Calculated properties

Within r2SCAN, delafossite CuTaN2 is found to have a net spin moment of 0.0 Bohr magnetons per atom.

trigonal Ca3N (P-3m1, trigonal) was studied in PBEsol, where its net spin moment equals 0.0 Bohr magnetons per atom.

Within r²SCAN+rVV10, rhombohedral CsKSn2S3 (R32, rhombohedral) is found to have a net spin moment of 0.0 Bohr magnetons per atom.

Within LDA, trigonal Ti2Ta2C3Cl2 (P-3m1, trigonal) is found to have a net spin moment of 0.0 Bohr magnetons per atom.

monoclinic NaMoF4 (P21/c, monoclinic) was studied in r2SCAN, where its net spin moment equals 0.0 Bohr magnetons per atom.

tetragonal AuInSnTe4 (I-4, tetragonal) was studied in r2SCAN, where its net spin moment equals 0.0 Bohr magnetons per atom.

Within r2SCAN, trigonal Ba2Ge3O8 (P-3, trigonal) is found to have a net spin moment of 0.0 Bohr magnetons per atom.

trigonal BiIr3S6 (P-31c, trigonal) was studied in r2SCAN, where its net spin moment equals 0.0 Bohr magnetons per atom.